Simulation summary

We ran ωB97X-D3(BJ) on the transition state of the gas-phase ligand exchange B(CH3)3 + SiH3N(CH3)2 → B(CH3)2(N(CH3)2) + SiH3CH3 (singlet path) and found that its d(B–C) of the breaking bond is 1.92 angstrom, its Mayer bond order of the breaking B–C bond is 0.64, its d(Si–N) of the breaking bond is 1.96 angstrom, its Mayer bond order of the breaking Si–N bond is 0.58, its forming B–N bond length is 1.57 angstrom and its Mayer bond order of the developing boron–nitrogen bond is 0.79.